At the PBEsol level, Ru substituting for Ir in Sc2IrAg (space group P4/mmm) (1 in 8) shows an energy of substitution of 0.82 eV.

At the PET-MAD-S 1.6 (machine-learned potential) level, a substitutional zinc impurity in hcp ruthenium (space group P6_3/mmc, No. 194) (1 in 36) shows an energy of substitution of -0.06 eV.

At the GAM level, a tin dopant on an aluminum site in ScCu4Al (space group F-43m, No. 216) (1 in 4) shows an energy of substitution of -0.34 eV.

At the r2SCAN level, an indium dopant on a palladium site in CaPdAl6 (space group P4/mmm, No. 123) (1 in 4) shows an energy of substitution of 2.93 eV.

At the PET-OMAD-S+D3(BJ) (machine-learned potential) level, a palladium dopant on a gold site in LaAuBi (space group P6_3/mmc, No. 194) (1 in 12) shows an energy of substitution of -0.47 eV.

According to r2SCAN, a bismuth dopant on a germanium site (site 1 of 3) in Ba2MgAu3Ge4 (space group P-4m2, No. 115) (1 in 16) has an energy of substitution of 0.26 eV.

At the vdW-DF2 level, Zn substituting for Si (9-fold site) in ScRh3Si7 (space group R-3c) (1 in 28) (remark: doubtful: it includes the strain energy of another functional's geometry) shows an energy of substitution of -0.31 eV.

According to PET-OMat-S (machine-learned potential), Ge substituting for Si in BaSi2 (space group P4332) (1 in 32) has an energy of substitution of -0.18 eV.

At the PBEsol level, a hafnium dopant on a titanium site in Ti2Te (space group I4/mmm, No. 139) (1 in 18) shows an energy of substitution of 0.37 eV.

At the r2SCAN+rVV10 level, an iridium dopant on a chromium site in C40 chromium disilicide (space group P6_222, No. 180) (1 in 9) shows an energy of substitution of 1.90 eV.

At the BLYP level, a bromine dopant on a sulfur site in Ag3SbS2Se2 (space group C2, No. 5) (1 in 8) (remark: doubtful: it includes the strain energy of another functional's geometry) shows an energy of substitution of -0.50 eV.

At the HSE06 level, a copper dopant on a palladium site in Zr2PtPdAl2 (space group P-6m2, No. 187) (1 in 6) (remark: doubtful) shows an energy of substitution of 1.25 eV.

According to SevenNet-0 (machine-learned potential), a niobium dopant on a scandium site (4-fold site) in Sc2CrC2 (space group C2/m, No. 12) (1 in 12) has an energy of substitution of -0.03 eV.

According to r2SCAN, C substituting for N (site 4 of 4) in TaNb2N3 (space group Imm2) (1 in 12) has an energy of substitution of 1.83 eV.

According to HSE06, a silicon dopant on a gallium site (10-fold site) in ScIr2Ga4 (space group R-3m, No. 166) (1 in 16) has an energy of substitution of -0.42 eV.

According to LDA, a silver dopant on a palladium site in palladium diselenide (space group P2_1/c, No. 14) (1 in 12) (remark: doubtful: it includes the strain energy of another functional's geometry) has an energy of substitution of -0.15 eV.

According to rev-vdW-DF2, an iodine dopant on a tellurium site in HfTiSe3Te (space group P3m1, No. 156) (1 in 4) (remark: doubtful: it includes the strain energy of another functional's geometry) has an energy of substitution of -0.46 eV.

According to r2SCAN+D4, Ag substituting for Hg (site 1 of 2) in BeHg3S4 (space group I-42m) (1 in 24) has an energy of substitution of 0.80 eV.

According to BEEF-vdW, a vanadium dopant on a silicon site in orthorhombic zinc silicon nitride (1 in 8) (remark: doubtful: it includes the strain energy of another functional's geometry) has an energy of substitution of 1.73 eV.

According to HSE06, a germanium dopant on an arsenic site in Pt5GaAs (space group P4/mmm, No. 123) (1 in 4) has an energy of substitution of -0.42 eV.

According to PBEsol, a molybdenum dopant on a vanadium site (next to 4 Co, 6 Ga and 4 V) in V3Co2Ga2 (space group R-3m, No. 166) (1 in 12) has an energy of substitution of 0.47 eV.

According to OFR2, an indium dopant on a germanium site (next to 1 Ni, 3 Ru and 5 Ti) in Ti2RuNiGe2 (space group Pmn2_1, No. 31) (1 in 8) (remark: doubtful: it includes the strain energy of another functional's geometry) has an energy of substitution of 2.11 eV.

According to r2SCAN+D3(BJ), an arsenic dopant on a selenium site (next to 2 Pt and 1 Sn) in SnPtSe4 (space group C2/m, No. 12) (1 in 24) has an energy of substitution of 1.02 eV.

At the PBEsol level, a silver dopant on a palladium site in PdCuZn2 (space group P4/mmm, No. 123) (1 in 8) shows an energy of substitution of 1.20 eV.

At the r2SCAN+rVV10 level, a selenium dopant on a silicon site (site 1 of 2) in two-layer pseudowollastonite (calcium metasilicate) (1 in 6) shows an energy of substitution of 8.54 eV.

According to HSE06+D3(BJ), an iodine dopant on a sulfur site (site 1 of 5) in Hf3Ta2S5Se5 (space group P3m1, No. 156) (1 in 15) has an energy of substitution of 0.39 eV.

At the PET-OMat-S (machine-learned potential) level, an iron dopant on a cobalt site in Co4PdSe8 (space group I-4m2, No. 119) (1 in 8) shows an energy of substitution of 0.12 eV.

According to PBEsol, an aluminum dopant on an indium site (site 3 of 3) in NiIn6 (space group P4/mmm, No. 123) (1 in 24) (remark: doubtful: the cells may differ in a second way, such as a distortion that only some of them made, so their differences needn't come from the stated change) has an energy of substitution of 0.00 eV.

At the r2SCAN+rVV10 level, an indium dopant on an aluminum site (next to 3 Ag, 6 Al and 3 Cu) in Ag2CuAl4 (space group R3m, No. 160) (1 in 16) (remark: doubtful: it includes the strain energy of another functional's geometry) shows an energy of substitution of 0.51 eV.

At the OFR2 level, a tantalum dopant on a platinum site in B20 PtAl (1 in 32) (remark: doubtful: it includes the strain energy of another functional's geometry) shows an energy of substitution of 3.34 eV.

According to rVV10, Zr substituting for La in La2HfO5 (space group Cmcm) (1 in 8) (remark: doubtful: it includes the strain energy of another functional's geometry) has an energy of substitution of 1.66 eV.

According to SevenNet-l3i5+D3(BJ) (machine-learned potential), a cadmium dopant on a niobium site in Ba2LaNbO6 (space group C2/m, No. 12) (1 in 4) has an energy of substitution of 10.37 eV.